DFT results

an added Ru atom in hydrogenated amorphous silicon carbide with 42% H (SiC:H) (net charge +2, mean of per-cell minimum-energy sites) was studied in r²SCAN (remark: this method missed its lab check; the glass is a bond-switching model), where its d$_{NN}$ of Ru equals 1.61 Å.